Calculated properties

Within LAK on r2SCAN geometries, an O atom (bonded to 1 In and 2 Ga; 3.00 Å from the defect) at an O vacancy holding one H (charge +1; as H on metal; the missing O was bonded to 2 In, 1 Ga and 1 Zn; nearest metals Ga at 1.6 Å, Zn at 2.0 Å, In at 2.2 Å, In at 2.6 Å and Zn at 3.3 Å) in a-InGaZnO4 (cooling rate 3 K/ps) (remark: such values missed their lab check; a learned potential made the glass) is found to have a C_Q (e²qQ/h) of ¹⁷O of 4.47 MHz.